First-principles data

clean TiN(100), reaction Ru(tmm)(CO)3 → Ru(tmm)(CO)2* + CO* (Ru(tmm)(CO)3 = tricarbonyl(trimethylenemethane)ruthenium) at a full inhibitor layer of pinacolborane (bound by HBpin → HBpin*; 2.2 per nm²), less one molecule per cell,, 1.78 nm² periodic slab, gas held at 10 Pa
functional: transition-state theory on rev-vdW-DF2//r2SCAN+rVV10
remark: not checked against measurements; an unconfirmed saddle; its electronic state is in doubt; the inhibitors move aside, over an unknown barrier; the product can fall back, so it assumes a further step that takes 1 s; with estimated vibrations
log10 of the net turnover frequency in s⁻¹ at 150 °C, neglecting competing reactions: 1.0
log10 of the net turnover frequency in s⁻¹ at 250 °C, neglecting competing reactions: -1.8
log10 of the net turnover frequency in s⁻¹ at 350 °C, neglecting competing reactions: -3.7

clean ruthenium (0001) surface, reaction [C4H9S]* + SiH(NMe2)3 → NMe2* + [C4H9S]SiH(NMe2)2 (SiH(NMe2)3 = tris(dimethylamino)silane) at a full inhibitor layer of butanethiol (bound by BuSH → C4H9S* + ½ H2; 5.7 per nm²), less one molecule per cell,, 1.57 nm² periodic slab, gas held at 10 Pa
functional: transition-state theory on optB88-vdW//r2SCAN+rVV10
remark: not checked against measurements; from a constrained structure, not a true saddle; the final products' energy is unknown; with estimated vibrations
log10 of the net turnover frequency in s⁻¹ at 150 °C, neglecting competing reactions: -51.6
log10 of the net turnover frequency in s⁻¹ at 250 °C, neglecting competing reactions: -42.5
log10 of the net turnover frequency in s⁻¹ at 350 °C, neglecting competing reactions: -36.3